Simulation summary

| Compound | Symmetry | Method | Remark | Result |
|---|---|---|---|---|
| Zn₂SnO₄ (100) [spinel (110)]/TaRuSb (110) interface | - | r²SCAN+rVV10 | - | work of separation W_sep 2.73 J/m²; shortest distance across the interface 1.86 angstrom; interface dipole 0.824 eV |
| I-43d Sc4C3(100) on I41/a ZrGeO4(001) | - | r²SCAN+rVV10 | - | work of separation W_sep 2.19 J/m²; shortest distance across the interface 1.87 angstrom; interface dipole -1.57 eV |
| InGaO₃ (101̄2)/SnO₂ (110) interface | - | r²SCAN+rVV10 | - | work of separation W_sep 2.33 J/m²; shortest distance across the interface 2.00 angstrom; interface dipole 0.639 eV |
| Sc₂S₃ (001) on a MgO (100) substrate | - | r²SCAN+rVV10 with HSE06 band edges | - | E_v(Sc₂S₃) - E_v(MgO) 1.86 eV; E_c(Sc₂S₃) - E_c(MgO) -2.90 eV |
| As₂Te₃ (100)/ZnPdF₆ (0001) interface | - | r²SCAN+rVV10 | - | work of separation W_sep 0.930 J/m²; shortest distance across the interface 1.93 angstrom; interface dipole -3.94 eV |
| PtSi (101)/YNiBi (110) interface | - | r²SCAN+rVV10 | - | shortest distance across the interface 2.33 angstrom; interface dipole 1.48 eV |
| Cu (111)/ZnGeO₃ (0001) interface | - | r²SCAN+rVV10 | - | shortest distance across the interface 2.33 angstrom; interface dipole 0.437 eV |
| interface of CdS with CdMgSe (43.75% Cd), (001) orientation, at the in-plane lattice constant of InP | - | HSE06+SOC | - | E_c(Cd₀.₄₃₇₅Mg₀.₅₆₂₅Se) - E_c(CdS) 0.558 eV; E_v(CdS) - E_v(Cd₀.₄₃₇₅Mg₀.₅₆₂₅Se) -0.199 eV; calculated energy gap of CdS 2.09 eV; calculated energy gap of Cd₀.₄₃₇₅Mg₀.₅₆₂₅Se 2.45 eV |
| Cu₅Au | Cmmm | r2SCAN | - | compression modulus 161 GPa |
| YSF (101̄0) on a Ge (110) substrate | - | r²SCAN+rVV10 with HSE06 band edges | - | E_v(YSF) - E_v(Ge) -2.43 eV; E_c(YSF) - E_c(Ge) 0.436 eV |
| Zn₃Mo₂O₉ (101) on a PtO₂ (110) substrate, lattice match 2 | - | r²SCAN+rVV10 with HSE06 band edges | - | E_v(Zn₃Mo₂O₉) - E_v(PtO₂) -0.335 eV; E_c(Zn₃Mo₂O₉) - E_c(PtO₂) 1.96 eV |
| R-3m Sb(0001) on I4/mmm Y2BiO2(103) | - | r²SCAN+rVV10 | - | work of separation W_sep 0.657 J/m²; shortest distance across the interface 3.16 angstrom; work function difference (Sb minus Y₂BiO₂) 0.773 eV |
| YF₃ (010) on a CuGaSe₂ (110) substrate | - | r²SCAN+rVV10 with HSE06 band edges | - | E_v(YF₃) - E_v(CuGaSe₂) -5.43 eV; E_c(YF₃) - E_c(CuGaSe₂) 3.52 eV |
| Pm-3m FeCo(110) on F-43m GaN(110) | - | r²SCAN+rVV10 with HSE06 band edges | this method failed a lab check: a barrier's change between two metals on one substrate | electron barrier height 0.992 eV; hole barrier height 2.01 eV |
| Fm-3m Co2MnGa(100) on Fm-3m Cu(100) | - | r²SCAN+rVV10 | - | work of separation W_sep 3.36 J/m²; shortest distance across the interface 2.34 angstrom; work function difference (Co₂MnGa minus Cu) -0.210 eV |
| Cs₂O (101̄4)/BaSnO₃ (100) interface | - | r²SCAN+rVV10 | - | work of separation W_sep 2.04 J/m²; shortest distance across the interface 1.99 angstrom; interface dipole -2.58 eV |